First-principles data

TiNbCo4Ag2 (P-4m2, no. 115), tungsten substituting for niobium (W_Nb), 1 in 4 by DFT-r2SCAN (remark: doubtful) → lattice constant a 3.709 Å, cell length c 7.831 Å, average bond length at the dopant site (12 nearest neighbors) 2.661 Å, lattice volume change on a per-atom basis -0.043 %
GaBiO4 (Cmmm, no. 65) by DFT-r2SCAN → lattice constant a 6.566 Å, b lattice parameter 6.697 Å, cell length c 3.227 Å, density 8.021 g/cc, average nearest-neighbour interatomic distance 2.004 Å, average distance between Ga and its 6 nearest neighbours 2.002 Å
Sr3BSbO3 (P63/mmc, no. 194), selenium substituting for antimony (Se_Sb), 1 in 6 by DFT-r2SCAN → lattice constant a 5.332 Å, cell length c 13.58 Å, average bond length at the dopant site (8 nearest neighbors) 3.410 Å, lattice volume change on a per-atom basis -1.135 %
Y3Pt2Ni (P21/m) by DFT-r2SCAN → lattice constant a 5.547 Å, b lattice parameter 4.350 Å, cell length c 10.79 Å
2H-ScCuO2 (P63/mmc, no. 194), gadolinium substituting for scandium (Gd_Sc), 1 in 8 by DFT-PBEsol → lattice constant a 3.254 Å, cell length c 11.27 Å, average bond length at the dopant site (6 nearest neighbors) 2.251 Å, lattice volume change on a per-atom basis 3.099 %
CV2 (P-3m1, no. 164), cadmium substituting for vanadium (Cd_V), 1 in 18 by DFT-r2SCAN → lattice constant a 2.899 Å, cell length c 4.548 Å, average bond length at the dopant site (3 nearest neighbors) 2.289 Å, lattice volume change on a per-atom basis 2.640 %
Ga2Al2AsSb3 (C2, no. 5) by DFT-r2SCAN → lattice constant a 13.48 Å, b lattice parameter 6.036 Å, cell length c 6.036 Å
BaFe2C2 (I4/mmm), Al substituting for Fe, 1 in 10 by DFT-r2SCAN → lattice constant a 3.466 Å, cell length c 11.52 Å, average bond length at the dopant site (4 nearest neighbors) 2.041 Å, lattice volume change on a per-atom basis 0.344 %
RuIr3Co3 (P63/m, no. 176) by DFT-PBEsol → lattice constant a 6.920 Å, cell length c 4.191 Å
ScIrGa (Pnma, no. 62), germanium substituting for gallium (Ge_Ga), 1 in 8 by DFT-r2SCAN → lattice constant a 6.378 Å, b lattice parameter 4.273 Å, cell length c 7.458 Å, average bond length at the dopant site (4 nearest neighbors) 2.514 Å, lattice volume change on a per-atom basis -0.110 %
InBiTe2 (R3m, no. 160) by DFT-HSE06 → lattice constant a 4.448 Å, cell length c 24.62 Å, density 6.837 g/cc, average nearest-neighbour interatomic distance 3.165 Å, separation of the closest pair of atoms 3.101 Å
BaCrO4 (Cmcm, no. 63) by DFT-HSE06 → lattice constant a 7.834 Å, b lattice parameter 6.920 Å, cell length c 7.991 Å, density 3.884 g/cc, average nearest-neighbour interatomic distance 1.810 Å, separation of the closest pair of atoms 1.630 Å [lab value: BaCrO4 (orthorhombic, Pnma): density = 4.49 g/cm³]
SrLa2InN (P2/m, no. 10), gallium substituting for indium (Ga_In), 1 in 6 by DFT-r2SCAN → lattice constant a 5.126 Å, b lattice parameter 5.126 Å, cell length c 5.236 Å, average bond length at the dopant site (12 nearest neighbors) 3.627 Å, lattice volume change on a per-atom basis -0.719 %
In2GaAs2Sb (P1) by DFT-r2SCAN → lattice constant a 4.316 Å, b lattice parameter 8.652 Å, cell length c 9.698 Å
Ag2CdSiS4 (Pmn21), Bi substituting for S (site 1 of 3), 1 in 16 by DFT-r2SCAN → lattice constant a 7.621 Å, b lattice parameter 7.139 Å, cell length c 6.694 Å, mean nearest-neighbor distance dNN of the dopant site 2.619 Å, lattice volume change on a per-atom basis 2.305 %
NiRh2S4 (I41/amd, no. 141), cobalt substituting for nickel (Co_Ni), 1 in 4 by DFT-PBEsol → lattice constant a 6.755 Å, cell length c 9.579 Å, average bond length at the dopant site (4 nearest neighbors) 2.102 Å, lattice volume change on a per-atom basis -0.531 %